Relaxed structures from a DFT study of Se on Si's site at the 90° Shockley partial in Si (Fd-3m)

They can include metastable forms and reference structures, such as a clean host or a free molecule. Learned potentials proposed many of the starting structures, and made any amorphous part.

The defect in the dipole's cell (SeSi575, charge -1, net moment 1 μB), relaxed in r2SCAN:
576
Lattice="18.8433 -18.9121 -0.0004 21.0148 18.9121 -0.0003 0 0 15.3992" pbc="T T T"
Si 16.452 -12.994 0.038
Si 23.084 -12.992 0.043
Si 18.668 -12.206 0.034
Si 25.256 -12.158 0.038
Si 11.925 -9.861 0.025
Si 7.48 -6.661 0.045
Si 9.708 -5.791 0.042
Si 30.708 5.771 0.033
Si 32.938 6.648 0.039
Si 26.258 9.057 0.001
Si 28.498 9.851 0.026
Si 15.162 12.184 0.021
Si 21.758 12.211 0.032
Si 17.341 13.003 0.03
Si 23.974 12.998 0.042
Si 21.011 -16.153 0.092
Si 16.55 -15.353 0.073
Si 9.701 -3.374 0.064
Si 31.741 -2.869 0.096
Si 5.074 -2.749 0.101
Si 37.929 -0.395 0.146
Si 35.351 2.754 0.082
Si 8.653 2.898 0.127
Si 30.695 3.345 0.052
Si 4.344 3.568 0.096
Si 17.247 15.355 0.08
Si 23.878 15.358 0.082
Si 19.423 16.162 0.081
Si 4.745 -0.393 0.25
Si 2.488 0.402 0.177
Si 35.658 0.395 0.189
Si 31.205 -0.599 0.368
Si 9.101 0.619 0.525
Si 11.367 0.626 1.43
Si 28.977 -0.596 1.496
Si 15.746 -0.399 1.7
Si 26.41 -3.588 1.832
Si 13.149 -3.478 1.825
Si 19.882 -3.545 1.842
Si 28.623 -2.894 1.811
Si 15.446 -2.744 1.825
Si 22.112 -2.735 1.84
Si 22.35 -0.383 1.805
Si 18.003 0.394 1.768
Si 24.58 0.42 1.781
Si 18.29 2.743 1.823
Si 24.949 2.758 1.849
Si 11.782 2.909 1.786
Si 13.997 3.596 1.806
Si 20.523 3.55 1.839
Si 14.057 5.936 1.845
Si 15.288 -9.845 1.925
Si 21.941 -9.846 1.92
Si 28.519 -9.797 1.872
Si 17.518 -9.059 1.916
Si 24.136 -9.038 1.913
Si 30.732 -6.79 1.871
Si 17.549 -6.697 1.879
Si 24.151 -6.694 1.878
Si 32.905 -5.966 1.95
Si 13.082 -5.858 1.878
Si 19.779 -5.903 1.875
Si 26.356 -5.925 1.86
Si 27.246 3.502 1.861
Si 20.636 5.908 1.872
Si 27.328 5.874 1.897
Si 16.263 6.706 1.865
Si 22.867 6.702 1.883
Si 9.689 6.799 1.864
Si 16.281 9.052 1.899
Si 22.903 9.064 1.917
Si 11.904 9.807 1.872
Si 25.134 9.848 1.93
Si 18.48 9.854 1.913
Si 18.442 12.208 1.95
Si 17.692 -16.145 2.005
Si 19.891 -15.351 2.007
Si 13.084 -13.027 1.968
Si 19.785 -12.996 1.965
Si 15.311 -12.216 1.957
Si 21.982 -12.2 1.961
Si 10.812 -9.031 1.952
Si 10.828 -6.626 1.955
Si 6.325 -5.889 1.975
Si 32.843 -3.63 2.005
Si 6.254 -3.516 2.012
Si 34.98 -2.756 2.006
Si 8.473 -2.649 2.024
Si 31.942 2.644 2
Si 5.445 2.768 2.031
Si 34.166 3.513 1.995
Si 7.573 3.662 2.039
Si 7.51 5.993 1.969
Si 29.592 6.618 1.951
Si 29.611 9.024 1.952
Si 25.113 12.218 1.961
Si 20.641 13.003 1.96
Si 20.538 15.36 2
Si 22.736 16.151 2.011
Si 1.405 -0.401 2.087
Si 34.585 -0.413 2.135
Si 39.004 0.405 2.07
Si 5.818 0.421 2.194
Si 32.281 0.289 2.253
Si 8.096 -0.311 2.383
Si 12.381 -0.305 3.427
Si 28.002 0.315 3.491
Si 25.713 -0.39 3.645
Si 14.673 0.404 3.601
Si 25.404 -2.736 3.747
Si 12.028 -2.648 3.742
Si 19.061 -0.401 3.712
Si 21.301 0.415 3.732
Si 15.003 2.749 3.725
Si 10.779 3.757 3.737
Si 18.633 -9.844 3.846
Si 25.222 -9.823 3.842
Si 14.164 -9.053 3.845
Si 20.847 -9.049 3.84
Si 27.419 -9.048 3.799
Si 14.193 -6.673 3.808
Si 20.874 -6.69 3.804
Si 27.416 -6.729 3.785
Si 29.635 -6.05 3.782
Si 16.444 -5.905 3.799
Si 23.087 -5.885 3.798
Si 29.635 -3.746 3.75
Si 16.544 -3.544 3.758
Si 23.185 -3.529 3.766
Si 18.799 -2.752 3.763
Si 28.38 2.657 3.763
Si 21.602 2.763 3.768
Si 17.225 3.539 3.751
Si 23.859 3.558 3.778
Si 17.328 5.897 3.786
Si 23.969 5.917 3.809
Si 10.783 6.063 3.777
Si 13.003 6.739 3.777
Si 19.543 6.698 3.8
Si 26.221 6.686 3.824
Si 13.003 9.06 3.798
Si 19.575 9.056 3.832
Si 15.198 9.839 3.829
Si 21.79 9.85 3.845
Si 21.013 -16.152 3.937
Si 16.553 -15.351 3.922
Si 16.454 -12.992 3.887
Si 23.085 -12.991 3.892
Si 18.669 -12.204 3.883
Si 25.257 -12.156 3.887
Si 11.927 -9.855 3.876
Si 7.48 -6.66 3.896
Si 9.708 -5.79 3.892
Si 9.701 -3.373 3.914
Si 31.763 -2.88 3.948
Si 5.076 -2.75 3.947
Si 35.354 2.754 3.928
Si 30.718 3.37 3.898
Si 4.345 3.569 3.944
Si 30.715 5.787 3.886
Si 32.944 6.659 3.889
Si 26.257 9.062 3.855
Si 28.497 9.853 3.878
Si 15.165 12.174 3.866
Si 21.759 12.21 3.878
Si 17.341 13.002 3.878
Si 23.975 12.997 3.89
Si 17.243 15.355 3.92
Si 23.88 15.357 3.927
Si 19.421 16.161 3.929
Si 37.936 -0.395 4.001
Si 2.495 0.404 4.01
Si 35.668 0.396 4.04
Si 8.652 2.897 3.977
Si 4.749 -0.393 4.09
Si 31.302 -0.6 4.306
Si 9.099 0.618 4.375
Si 29.062 -0.608 5.325
Si 11.364 0.625 5.281
Si 15.741 -0.398 5.556
Si 22.405 -0.383 5.638
Si 17.996 0.397 5.629
Si 24.666 0.409 5.599
Si 11.781 2.909 5.637
Si 28.519 -9.795 5.722
Si 30.733 -6.782 5.717
Si 17.554 -6.693 5.729
Si 24.158 -6.688 5.727
Si 13.082 -5.857 5.729
Si 19.784 -5.899 5.725
Si 26.364 -5.917 5.706
Si 26.424 -3.578 5.675
Si 13.148 -3.477 5.676
Si 19.891 -3.541 5.691
Si 28.642 -2.893 5.655
Si 15.444 -2.743 5.677
Si 22.125 -2.731 5.688
Si 18.287 2.745 5.676
Si 24.97 2.754 5.692
Si 27.27 3.487 5.698
Si 13.995 3.596 5.659
Si 20.521 3.553 5.694
Si 14.056 5.937 5.699
Si 20.634 5.911 5.724
Si 27.338 5.864 5.74
Si 16.262 6.705 5.716
Si 22.865 6.704 5.738
Si 9.689 6.8 5.714
Si 16.283 9.049 5.749
Si 11.903 9.813 5.72
Si 17.705 -16.14 5.85
Si 13.092 -13.017 5.817
Si 19.791 -12.991 5.813
Si 15.319 -12.21 5.807
Si 21.987 -12.195 5.81
Si 15.292 -9.84 5.774
Si 21.946 -9.841 5.77
Si 17.523 -9.055 5.766
Si 10.813 -9.028 5.802
Si 24.141 -9.032 5.762
Si 10.827 -6.624 5.806
Si 32.915 -5.981 5.798
Si 6.323 -5.887 5.826
Si 32.861 -3.65 5.849
Si 34.182 3.523 5.843
Si 7.51 5.994 5.819
Si 29.597 6.624 5.803
Si 29.612 9.028 5.804
Si 22.902 9.066 5.769
Si 18.482 9.851 5.76
Si 25.133 9.85 5.783
Si 18.447 12.203 5.793
Si 25.111 12.22 5.813
Si 20.645 13.001 5.807
Si 20.547 15.356 5.841
Si 19.9 -15.346 5.854
Si 6.252 -3.514 5.862
Si 34.992 -2.761 5.856
Si 8.472 -2.649 5.874
Si 1.434 -0.399 5.925
Si 39.051 0.415 5.897
Si 31.959 2.658 5.853
Si 5.443 2.769 5.88
Si 7.572 3.662 5.888
Si 22.743 16.151 5.856
Si 34.626 -0.413 6.001
Si 5.812 0.421 6.043
Si 8.091 -0.31 6.233
Si 32.339 0.317 6.167
Si 12.376 -0.306 7.277
Si 28.072 0.314 7.351
Si 25.766 -0.39 7.494
Si 14.665 0.404 7.452
Si 27.422 -9.042 7.649
Si 27.42 -6.721 7.636
Si 29.64 -6.043 7.633
Si 16.448 -5.903 7.648
Si 23.095 -5.879 7.648
Si 29.644 -3.738 7.605
Si 16.548 -3.541 7.607
Si 23.198 -3.522 7.614
Si 18.806 -2.749 7.611
Si 25.423 -2.731 7.596
Si 12.025 -2.649 7.592
Si 19.086 -0.4 7.555
Si 21.341 0.41 7.571
Si 15.001 2.748 7.575
Si 28.4 2.66 7.613
Si 21.613 2.76 7.614
Si 17.222 3.541 7.602
Si 23.873 3.548 7.624
Si 10.778 3.759 7.587
Si 17.327 5.898 7.638
Si 10.782 6.065 7.628
Si 13 6.748 7.629
Si 16.465 -12.983 7.735
Si 23.086 -12.989 7.742
Si 18.678 -12.197 7.733
Si 25.259 -12.153 7.738
Si 11.93 -9.85 7.726
Si 18.64 -9.838 7.696
Si 25.225 -9.819 7.692
Si 14.168 -9.049 7.695
Si 20.853 -9.043 7.69
Si 7.478 -6.658 7.746
Si 14.196 -6.67 7.658
Si 20.881 -6.685 7.654
Si 9.707 -5.79 7.743
Si 30.735 3.377 7.75
Si 30.723 5.794 7.739
Si 23.975 5.91 7.657
Si 19.542 6.701 7.651
Si 26.228 6.674 7.671
Si 32.952 6.664 7.738
Si 12.999 9.072 7.651
Si 19.575 9.058 7.684
Si 26.259 9.055 7.703
Si 15.201 9.835 7.681
Si 21.79 9.853 7.697
Si 28.496 9.855 7.728
Si 15.174 12.169 7.716
Si 21.759 12.212 7.73
Si 17.352 12.992 7.724
Si 23.974 13 7.742
Si 21.014 -16.15 7.789
Si 16.572 -15.341 7.77
Si 9.699 -3.373 7.764
Si 31.782 -2.89 7.782
Si 5.075 -2.748 7.798
Si 38.012 -0.39 7.826
Si 35.783 0.421 7.841
Si 35.379 2.768 7.772
Si 8.651 2.899 7.827
Si 4.346 3.57 7.795
Si 17.268 15.341 7.756
Si 23.879 15.359 7.779
Si 19.441 16.159 7.772
Si 4.747 -0.391 7.944
Si 2.493 0.404 7.866
Si 31.34 -0.615 8.164
Si 9.095 0.619 8.226
Si 11.361 0.626 9.132
Si 29.097 -0.576 9.24
Si 15.745 -0.399 9.399
Si 26.436 -3.566 9.531
Si 13.148 -3.477 9.525
Si 19.898 -3.538 9.539
Si 28.655 -2.865 9.506
Si 15.445 -2.743 9.524
Si 22.134 -2.729 9.537
Si 22.434 -0.383 9.488
Si 18.002 0.395 9.466
Si 24.711 0.399 9.46
Si 18.29 2.744 9.522
Si 24.98 2.747 9.542
Si 11.78 2.909 9.486
Si 13.994 3.596 9.507
Si 20.524 3.552 9.538
Si 14.056 5.936 9.547
Si 15.296 -9.836 9.624
Si 21.949 -9.838 9.62
Si 28.521 -9.787 9.573
Si 17.526 -9.052 9.616
Si 24.145 -9.027 9.613
Si 30.729 -6.757 9.579
Si 17.557 -6.69 9.578
Si 24.164 -6.681 9.577
Si 13.083 -5.857 9.578
Si 19.788 -5.896 9.574
Si 26.371 -5.906 9.558
Si 27.28 3.474 9.553
Si 20.635 5.91 9.571
Si 27.342 5.855 9.591
Si 16.262 6.705 9.568
Si 22.868 6.702 9.583
Si 9.69 6.806 9.565
Si 16.283 9.05 9.603
Si 22.902 9.064 9.617
Si 11.902 9.831 9.576
Si 25.134 9.849 9.63
Si 18.482 9.852 9.613
Si 18.448 12.205 9.649
Si 17.705 -16.139 9.704
Si 19.901 -15.346 9.707
Si 13.102 -13.009 9.666
Si 19.792 -12.99 9.665
Si 15.327 -12.206 9.656
Si 21.989 -12.193 9.661
Si 10.814 -9.028 9.653
Si 10.828 -6.624 9.656
Si 32.924 -5.986 9.651
Si 6.323 -5.887 9.677
Si 32.896 -3.652 9.674
Si 6.251 -3.514 9.713
Si 35.035 -2.778 9.693
Si 8.47 -2.648 9.725
Si 31.995 2.663 9.697
Si 5.444 2.771 9.731
Si 34.208 3.534 9.692
Si 7.572 3.665 9.739
Si 7.511 5.998 9.669
Si 29.597 6.626 9.651
Si 29.612 9.03 9.653
Si 25.111 12.219 9.662
Si 20.646 13.002 9.66
Si 20.546 15.358 9.697
Si 22.742 16.153 9.71
Si 1.43 -0.397 9.787
Si 34.814 -0.42 9.788
Si 32.615 0.348 9.811
Si 39.044 0.414 9.768
Si 5.811 0.422 9.897
Si 8.09 -0.31 10.085
Si 12.379 -0.306 11.125
Si 28.129 0.284 11.322
Si 14.671 0.404 11.299
Si 12.027 -2.648 11.442
Si 19.079 -0.4 11.394
Si 25.807 -0.395 11.372
Si 21.329 0.411 11.402
Si 15.003 2.748 11.423
Si 17.224 3.539 11.45
Si 10.778 3.759 11.437
Si 18.638 -9.84 11.546
Si 25.229 -9.812 11.543
Si 14.166 -9.052 11.545
Si 20.852 -9.044 11.54
Si 27.427 -9.029 11.5
Si 14.195 -6.672 11.507
Si 20.881 -6.686 11.503
Si 27.425 -6.704 11.491
Si 29.642 -5.994 11.497
Si 16.447 -5.904 11.497
Si 23.095 -5.879 11.498
Si 29.617 -3.668 11.489
Si 16.548 -3.542 11.455
Si 23.203 -3.522 11.465
Si 18.805 -2.75 11.457
Si 25.43 -2.732 11.458
Si 28.396 2.643 11.476
Si 21.612 2.76 11.459
Si 23.871 3.549 11.467
Si 17.329 5.897 11.487
Si 23.974 5.91 11.503
Si 10.783 6.065 11.477
Si 13.001 6.744 11.476
Si 19.544 6.699 11.5
Si 26.227 6.676 11.516
Si 13.001 9.066 11.496
Si 19.576 9.057 11.535
Si 15.2 9.839 11.533
Si 21.79 9.851 11.546
Si 21.014 -16.149 11.642
Si 16.567 -15.347 11.624
Si 16.46 -12.988 11.588
Si 23.088 -12.986 11.593
Si 18.675 -12.2 11.584
Si 25.261 -12.148 11.588
Si 11.929 -9.854 11.575
Si 7.479 -6.659 11.596
Si 9.707 -5.79 11.593
Si 9.7 -3.373 11.614
Si 31.811 -2.964 11.62
Si 35.372 2.761 11.631
Si 30.723 3.364 11.589
Si 4.347 3.572 11.646
Si 30.725 5.786 11.577
Si 32.951 6.659 11.587
Si 26.258 9.056 11.55
Si 28.497 9.854 11.578
Si 15.172 12.175 11.576
Si 21.759 12.211 11.581
Si 17.35 12.995 11.581
Si 23.974 12.999 11.592
Si 17.263 15.344 11.626
Si 23.878 15.359 11.631
Si 19.436 16.161 11.63
Si 5.074 -2.748 11.65
Si 37.988 -0.39 11.703
Si 2.49 0.405 11.725
Si 35.744 0.411 11.747
Si 8.651 2.898 11.676
Se 31.489 -0.574 11.754
Si 4.745 -0.392 11.798
Si 9.097 0.619 12.076
Si 11.364 0.625 12.981
Si 15.747 -0.399 13.247
Si 29.016 -0.525 13.35
Si 22.397 -0.382 13.323
Si 18.004 0.395 13.313
Si 24.653 0.404 13.283
Si 11.781 2.909 13.335
Si 28.52 -9.791 13.421
Si 30.727 -6.773 13.419
Si 17.552 -6.696 13.427
Si 24.154 -6.692 13.428
Si 13.082 -5.858 13.427
Si 19.782 -5.901 13.423
Si 26.356 -5.917 13.415
Si 26.427 -3.581 13.392
Si 13.149 -3.478 13.374
Si 19.891 -3.542 13.386
Si 28.623 -2.826 13.414
Si 15.446 -2.744 13.373
Si 22.124 -2.732 13.382
Si 18.291 2.743 13.371
Si 24.967 2.748 13.389
Si 27.266 3.483 13.399
Si 13.996 3.595 13.356
Si 20.525 3.551 13.386
Si 14.057 5.935 13.395
Si 20.636 5.909 13.421
Si 27.335 5.86 13.438
Si 16.263 6.704 13.417
Si 22.868 6.702 13.432
Si 9.689 6.804 13.413
Si 11.903 9.82 13.417
Si 13.084 -13.032 13.518
Si 19.788 -12.993 13.515
Si 15.312 -12.22 13.507
Si 21.985 -12.197 13.511
Si 15.288 -9.847 13.474
Si 21.943 -9.844 13.47
Si 17.519 -9.059 13.466
Si 10.813 -9.031 13.502
Si 24.138 -9.034 13.463
Si 10.828 -6.626 13.505
Si 32.906 -5.964 13.496
Si 6.323 -5.887 13.526
Si 31.93 2.646 13.539
Si 34.169 3.503 13.542
Si 7.511 5.996 13.519
Si 29.596 6.615 13.497
Si 16.283 9.05 13.454
Si 29.612 9.022 13.5
Si 22.903 9.064 13.467
Si 25.134 9.848 13.479
Si 18.481 9.852 13.464
Si 18.446 12.206 13.503
Si 25.111 12.219 13.512
Si 20.644 13.002 13.511
Si 17.7 -16.142 13.558
Si 19.897 -15.349 13.559
Si 32.869 -3.622 13.581
Si 6.252 -3.514 13.563
Si 35.007 -2.758 13.553
Si 8.472 -2.648 13.575
Si 1.422 -0.4 13.645
Si 39.031 0.411 13.633
Si 5.444 2.77 13.581
Si 7.572 3.663 13.589
Si 20.543 15.358 13.552
Si 22.739 16.152 13.563
Si 34.621 -0.415 13.652
Si 5.811 0.421 13.748
Si 32.323 0.305 13.847
Si 8.091 -0.31 13.935
Si 12.382 -0.306 14.974
Si 27.824 0.342 15.142
Si 14.674 0.403 15.148
Si 19.075 -0.401 15.247
Si 25.603 -0.393 15.248
Si 27.416 -9.051 15.35
Si 27.41 -6.733 15.337
Si 29.63 -6.061 15.342
Si 16.445 -5.906 15.347
Si 23.081 -5.889 15.349
Si 29.624 -3.763 15.312
Si 16.546 -3.544 15.305
Si 23.175 -3.535 15.317
Si 18.804 -2.752 15.307
Si 25.389 -2.746 15.305
Si 12.028 -2.649 15.291
Si 21.323 0.411 15.257
Si 15.004 2.747 15.273
Si 28.342 2.656 15.338
Si 21.608 2.76 15.31
Si 17.226 3.538 15.299
Si 23.865 3.551 15.317
Si 10.779 3.759 15.286
Si 17.329 5.895 15.337
Si 10.783 6.065 15.326
Si 13.002 6.744 15.324
Si 19.544 6.698 15.349
Si 13.001 9.066 15.344
Si 18.631 -9.846 15.396
Si 25.22 -9.825 15.392
Si 14.162 -9.057 15.395
Si 20.845 -9.051 15.389
Si 14.193 -6.675 15.357
Si 20.87 -6.694 15.354
Si 23.973 5.912 15.353
Si 26.225 6.679 15.367
Si 19.576 9.057 15.385
Si 15.196 9.846 15.378
Si 21.79 9.851 15.396
